First-principles data

| crystal | case | theory | result |
|---|---|---|---|
| gaseous Mo(CO)3(PH3)⁻ | doublet, anion of: tricarbonyl(phosphine)molybdenum | ωB97X-D3(BJ) | highest CO ligand spin population (Hirshfeld) 0.21; Hirshfeld spin population summed over the atoms of the phosphine ligand 0.17 |
| gaseous Ru(C4H6)(CO)3⁺ | doublet, cation of: (butadiene)tricarbonylruthenium | ωB97X-D3(BJ) | highest CO ligand spin population (Hirshfeld) 0.07 |
| gaseous Ru(CO)3(NCMe)⁻ | doublet, anion of: (acetonitrile)tricarbonylruthenium | ωB97X-D3(BJ) | highest CO ligand spin population (Hirshfeld) 0.24; Hirshfeld spin population on the acetonitrile ligand 0.14 |
| gaseous Fe(CO)4(NCMe)⁺ | doublet, cation of: (acetonitrile)tetracarbonyliron | ωB97X-D3(BJ) | highest CO ligand spin population (Hirshfeld) 0.02; Hirshfeld spin population on the acetonitrile ligand 0.02 |